DFT results

formula  space group  method  result
La2Fe3  P-3m1  r2SCAN+rVV10  nearest neighbours (Fe–Fe) 2.43 Å; nearest neighbours (La–Fe) 2.91 Å
KHICl  Pm  r2SCAN+rVV10  nearest neighbours (H–Cl) 1.35 Å; nearest neighbours (H–I) 2.28 Å; nearest neighbours (K–Cl) 3.24 Å
PtGeTe4  C2/m  r2SCAN+rVV10  nearest neighbours (Pt–Te) 2.71 Å; nearest neighbours (Ge–Te) 2.79 Å
BaBi2F12  P1  r2SCAN+rVV10  nearest neighbours (Bi–F) 1.96 Å; nearest neighbours (Ba–F) 2.61 Å
BaAu3In3  Pmmn  DFT-r2SCAN  nearest neighbours (Au–In) 2.76 Å; nearest neighbours (Ba–Au) 3.44 Å
BiMoO4  Cmcm  r2SCAN+U  nearest neighbours (Mo–O) 1.88 Å; nearest neighbours (Bi–O) 2.24 Å
NbNiTe2  Pmna  r2SCAN+rVV10  nearest neighbours (Ni–Ni) 2.50 Å; nearest neighbours (Ni–Te) 2.55 Å; nearest neighbours (Ni–Nb) 2.65 Å
Sr(SCN)2  C2/c  DFT-r2SCAN  nearest neighbours (C–N) 1.18 Å; nearest neighbours (C–S) 1.62 Å; nearest neighbours (Sr–N) 2.67 Å